First-principles data

[HSE06] Si, Ga on a lattice site adjacent to the Co interstitial (Ga_{Si}–Co_{i}), charge 0, spin 1, about C3v symmetry, nucleus: Si with 4 Si at 2.35 to 2.36 Å, 4.55 Å from the atom with the most spin, mean of 3 alike (remark: the isotropic part lacks core polarization): principal ²⁹Si hyperfine value (smallest in size) = -3.40 MHz, principal ²⁹Si hyperfine value (middle in size) = -3.55 MHz, principal ²⁹Si hyperfine value (largest in size) = -4.92 MHz
[transition-state theory on r2SCAN+rVV10] amorphous ZrSiO4, reaction Zr-O + NH3 → Zr-NH2 + H-O of one molecule with one Zr-O bond, at one 1.93 Å bond picked for a low transition state and for a low product, with the attacked Zr bonded to 7 O, and the leaving O to 2 Zr at an angle of 116° to the bond (remark: not checked against measurements; a learned potential made the glass; other bonds change too; may be several orders of magnitude too high; the search is unsure in glasses with a metal; the attacked bond doesn't fully break; no tunnelling or back reaction): log10 of the rate constant in s⁻¹ (once the molecule is beside the bond, 25 °C) = 0.9, log10 of the rate per bond in s⁻¹ (in equilibrium with the gas at 1 bar, 25 °C) = 0.9
[TASK] substitutional C on the N site near the interface of Al2O3 on GaN(0001), in the GaN, 1.5 Å away from interface 1 with Al2O3, gallium face (0001) (remark: one site in one model; a metastable level in HSE06; includes a wider rearrangement of the stack; the same calculation in HSE06 missed its lab check): transition level above valence band of GaN (+2/+1) = 0.33 eV
[ωB97M-V//ωB97X-D3(BJ)] gaseous MoF5(SH), name: pentafluoro(sulfanyl)molybdenum (remark: not checked against measurements; unsure, as CCSD(T) disagrees): adiabatic ionization energy (the cation is rearranged) = 9.70 eV
[PBEsol] hydroxylated (001)-oriented monoclinic ZrO2 surface with 7.5 × 10¹⁴ bridging OH/cm², band of the Si-O stretch of O bonded to Si and two Zr (mixed with the skeletal bend at Si bonded to three C and O; one mode per cell) at the reacting site after the step O-H* + SiMe3(NMe2) → O-SiMe3* + HNMe2, cell covering 1.1 square nanometres (remark: not checked against measurements; the product may have lower forms): infrared intensity (per cell, field normal to the surface) = 200 km/mol
[r²SCAN] Cu (space group Fm-3m), ordered alloy with rhodium at a site fraction x = 1/16 on the copper sublattice, Cu15Rh, no net charge, symmetry Im-3m, stretched along [110], other stresses zero: distance between the Cu-Cu neighbours that the load stretches most (at 0% tensile strain) = 2.516 Å, distance between the Cu-Cu neighbours that the load stretches most (at 1% tensile strain) = 2.547 Å, distance between the Cu-Cu neighbours that the load stretches most (at 2.5% tensile strain) = 2.594 Å, distance between the Cu-Cu neighbours that the load stretches most (at 5% tensile strain) = 2.674 Å, distance between the Cu-Cu neighbours that the load stretches most (at 6.2% tensile strain) = 2.714 Å, distance between the Cu-Cu neighbours that the load stretches most (at 7.5% tensile strain) = 2.754 Å
[DD-PBE0 on HSE06 geometries] theta-Al2O3, oxygen divacancy (V_{O}–V_{O}), charge +1, spin 1/2, on the O site with 3 Al at a mean 1.83 Å and the O site with 3 Al at a mean 1.79 Å, about C1 symmetry, nucleus: Al with 2 O at 1.78 to 1.81 Å, with the most spin (remark: this charge is never the stable one): net spin on the atom (in its Voronoi cell) = 0.291 electrons
[RPBE at r2SCAN's lattice] alpha-BeO, B atom occupying a Be lattice site (B_{Be}), charge +1, C3v symmetry, atom: the defect's B, with 4 O as neighbours: single-atom (Einstein) wavenumber (stiffest axis, with all other atoms held) = 831 cm-1
[PBEsol on r2SCAN geometries] trigonal W2C (space group P-31m), Au interstitial (Au_{i}) (remark: not checked against measurements): solution energy (against bulk Au) = 5.92 eV
[DD-RSH-CAM] cubic GaAl3P4 (space group P-43m), Sb atom occupying a Ga lattice site (Sb_{Ga}), alloy with ordered site occupancies: zero phonon line (hole capture at charge +1) = 1.32 eV, relaxation energy (hole capture at charge +1) = 0.23 eV, mean phonon energy (hole capture at charge +1) = 42 meV, lower bound on the Huang Rhys factor (hole capture at charge +1) = 5.4, classical barrier to nonradiative capture (hole capture at charge +1) = 1.32 eV, emission peak if radiative (hole capture at charge +1) = 1.09 eV
[r2SCAN+rVV10] 5-atom Re nanocluster on a single-layer 1T-PtSe2 nanosheet, unreacted on the surface (remark: this method missed its lab check; rests on an intact structure that is metastable against reacting with the surface; the flat form isn't level): energy of the heaped or upright form less the flat-lying form = -1.62 eV
[B3LYP-D4/C-PCM] aqueous-phase scission of the aluminum–oxygen bond in AlCl2(H2O)-OAl(OH)2(H2O) (a molecular model for Al2O3) by H2O2 (whose oxygen–oxygen bond stays intact), 3 additional explicit H₂O, etchant at 1 mol L⁻¹, path starting with binding of the new group at the metal center (remark: this method missed its lab check; the metal has fewer neighbors than in many solids, so may react far more easily than its film; the metal may hold too few waters; ωB97M-V's barriers on metals are below measured ones; forms with a further bridge, which can be much lower, were left out): Gibbs energy rise at 25 °C (between the two points that set ωB97M-V's barrier) = 57.9 kJ/mol
[PBEsol on r2SCAN geometries] Be on Ru's site in amorphous Ru70Ta30, mean over sites (remark: not checked against measurements; a learned potential made the glass; sites were chosen for an easy hop of the host's atom): barrier to hop into a neighbouring Ru vacancy = 0.37 eV
[RPBE ΔSCF on r2SCAN+rVV10 geometries] clean Ta(110) surface, Cl atom (bonded to 3 Ta of the surface) of the adsorbed product of the step HfCl4 → HfCl3* + Cl*, at a coverage of 0.81/nm² (remark: its lab check passed, but had no case like this; the product may have lower forms): core-level Cl 2p3/2 binding energy (from the Fermi level, calibrated to one measured line) = 199.74 eV
[PBE0-D3(BJ)/SMD//B3LYP-D4] breaking of the Si-O bond in a cluster model of SiO2, Si(OH)3-OSi(OSiH3)3, on reaction with HF2⁻ in the aqueous phase, 3 additional explicit H₂O, etchant at 1 mol L⁻¹, associative reaction path (remark: this method missed its lab check): Gibbs energy of the reactant complex relative to the separated reactants (25 °C) = 4.0 kJ/mol, Gibbs energy of the first transition state relative to the separated reactants (Si-F forms and H transfer, 25 °C) = 56.1 kJ/mol, Gibbs energy of the first intermediate relative to the separated reactants (adduct, 25 °C) = 32.0 kJ/mol, Gibbs energy of the second intermediate relative to the separated reactants (adduct, 25 °C) = 39.0 kJ/mol, Gibbs energy of the third transition state relative to the separated reactants (Si-O breaks, 25 °C) = 44.9 kJ/mol, Gibbs energy of the product complex relative to the separated reactants (25 °C) = 5.6 kJ/mol
[HSE06 on r2SCAN geometries] α-Ga2O3 (R-3c) with F on 2.08% of the O sites (1.3×10²¹ cm⁻³), periodic array of neutral dopants, at the undoped r2SCAN lattice, no spin-orbit coupling (remark: this method missed its lab check): optical effective mass along c (undoped host with as many electrons in rigid bands) = 0.439 m_e, optical effective mass perpendicular to c (undoped host with as many electrons in rigid bands) = 0.414 m_e
[ωB97M-V//ωB97X-D3(BJ)] the gas-phase ion-pair formation e⁻ + Cr(C6H6)(CO)3 → Cr(CO)3⁻ + C6H6⁺ + e⁻ (remark: not checked against measurements; the double hybrid and the other functionals disagree; a ground state's spin is unsure): thermochemical threshold energy at 0 K = 10.64 eV
[PBEsol on rescaled r2SCAN geometries] hexagonal TaN (space group P-6m2), (10-10) cleavage with Al replacing Ta atoms at the fracture plane, WC-type structure, 2.95 Al per nm² or 1 per 4 primitive surface cells, neutral cell, cleaved between planes 1.70 Å apart, N-terminated on one side and Ta-terminated on the other (remark: not checked against measurements; may be of another magnetic state; the clean faces are a reconstruction, which may need heat to form): change in the relaxed work of separation per Al atom (its segregation energy from the crystal to the new surface, negative if it embrittles) = -1.24 eV, relative change in the relaxed work of separation (from the pure crystal's) = -14.0 %, relaxed work of separation (both faces together) = 3.61 J/m²
[ωB97M-V/C-PCM//B3LYP-D4 with no outer waters] complexation of aqueous Mo(OH)4(H2O)2 by C2H2O4 to form Mo(C2O4)(OH)2(H2O)2 plus 2 H2O, ligand, in any protonation state: oxalate (remark: not checked against measurements, and ωB97M-V/SMD's mean absolute error on binding constants is 9.3 log units): log10 of the equilibrium constant at 25 °C = 12.7
[rev-vdW-DF2] SiH3 adsorbed on Si-terminated MnP-type RhSi(011) (axes b < a < c) precovered with 4.4 CH2CHCH2 per nm², 1.58 nm² of surface per periodic cell (remark: this method missed its lab check on clean surfaces): formation energy (against SiH4(g) and H2(g)) = -0.77 eV
[PBEsol on HSE06 geometries] wurtzite GaN (space group P63mc), F on N's site next to Fe on Ga's site, charge +2, spin 5/2, about Cs symmetry, nucleus: Ga with 4 N at 1.93 to 1.96 Å, 3.2 Å from the atom with the most spin, mean of 2 alike, the lower in isotropic coupling's size of 2 such: quadrupole coupling eQVzz/h of ⁶⁹Ga = -8.64 MHz, net spin on the atom (in its Voronoi cell) = 0.016 electrons
[r²SCAN] isolated Ag atom dissolved in bond-switching-generated amorphous SiO2 of standard density, charge state 0, averaged over cells (remark: the glass is a bond-switching model): Bader charge of Ag (at the transition state of migration) = 0.16 e, net spin moment (at the transition state of migration) = 1 μB, distance from Ag to its nearest atom (at the transition state of migration) = 2.56 Å, strain energy of the glass (at the transition state of migration) = 0.20 eV
[TASK on r2SCAN+rVV10 geometries] short-circuited W(110)/Hf0.5Zr0.5O2(001)/W(110) capacitor with a polar Pca2_1 film, film thickness 8 cation layers, ordered cations, bcc W constrained to the film's in-plane lattice, abrupt junctions, one domain, P vs. cubic fluorite, top interface fully Al-substituted in its last cation plane and deficient by 1/2 O per cation of that plane, P towards the substituted interface (remark: not checked against measurements): out-of-plane electric field in the film (negative if it opposes the polarization) = 0.3 MV/cm
[PBEsol] adsorbate-free Ge(001)-(2x1), band of the umbrella of GeH3 bonded to Ge (one mode per cell) at the reacting site after the step GeH4(g) → GeH3* + H* (at the two atoms of one dimer (bare Ge and bare Ge)), cell covering 2.6 square nanometres (remark: the product may have lower forms): harmonic wavenumber = 733 cm-1